Computed values

clean monoclinic HfO2(001) slab, surface Hf atom (bonded to 5 O, and to Cl of the adsorbate; 0.9 Å below the adsorbate-free surface's top heavy atom) beside intact adsorbed TaCl5, adsorption density 0.95 nm⁻²
functional: PBEsol ΔSCF on r²SCAN+rVV10 geometries
remark: its lab check passed, but had no case like this; the surface is metastable, as it has a lower form; at best metastable, as a reacted form is lower; less sure for a transition metal in a compound
Hf 4f7/2 core-level shift with respect to the substrate line: -0.09 eV